Q: What does HSE06 on r²SCAN geometries give for a Zn atom (bonded to 3 O; to 4 O without the defect; 2.48 Å from the defect) at an O vacancy holding one H (charge +1; as H on metal; the missing O was bonded to 1 In and 3 Zn; nearest metals Zn at 1.9 Å, Zn at 2.3 Å, Zn at 2.5 Å, In at 2.8 Å and Zn at 3.8 Å) in amorphous In-Ga-Zn oxide (In:Ga:Zn = 2:1:2) (remark: such values missed their lab check; a learned potential made the glass)?
A: The ⁶⁷Zn C_Q is 55.3 MHz.

Task: estimate the HSE06 on r²SCAN geometries result for a Zn atom (bonded to 5 O; 3.78 Å from the defect) at an O vacancy (charge 0; the missing O was bonded to 1 In and 2 Ga; nearest metals Ga at 1.6 Å, In at 1.7 Å, Ga at 2.2 Å, Zn at 2.9 Å and In at 3.1 Å) in a-In–Ga–Zn–O with cation ratio In:Ga:Zn = 2:3:1 (remark: such values missed their lab check; a learned potential made the glass).
Answer: ⁶⁷Zn C_Q 32.1 MHz